Task: estimate the DFT-r2SCAN result for substitutional Cr on the Rh site at the (111) intrinsic stacking fault in cubic Rh (space group Fm-3m, #225).
Answer: Bader charge of Cr at the site nearest the fault plane 1.01 e, shortest interatomic distance from Cr at the site adjacent to the fault plane (closest site) 2.666 Å, Bader charge of Cr far from the fault 1.02 e, nearest-neighbor distance of Cr far from the fault 2.667 Å and defect relaxation volume away from the fault, in the bulk-like region -0.8 Å³

Q: What does r²SCAN+rVV10 give for a single Cr adatom on free-standing graphene containing a reconstructed V2(555-777) divacancy (at its adsorption site)?
A: The net atomic charge of Cr from Bader analysis is 0.98 e, the Hirshfeld moment on Cr is 4.22 μB, the M_tot is 4 μB and the d_min(Cr–C) is 2.26 Å.

Q: What does r²SCAN+rVV10 give for one Cr atom on free-standing monolayer 1H-MoS2 with three empty S columns about one ring (where it lands)?
A: The net atomic charge of Cr from Bader analysis is 0.61 e, the Hirshfeld moment on Cr is 3.69 μB, the M_tot is 2 μB and the d_min(Cr–Mo) is 2.63 Å.

Q: What does r²SCAN+rVV10 give for single Cr atom on suspended single-layer 1H-WS2 with one V_S in the top face (adsorbed from below)?
A: The net atomic charge of Cr from Bader analysis is 0.87 e, the Hirshfeld moment on Cr is 4.46 μB, the M_tot is 6 μB, the d_min(Cr–S) is 2.40 Å and the d_min(Cr–W) is 3.02 Å.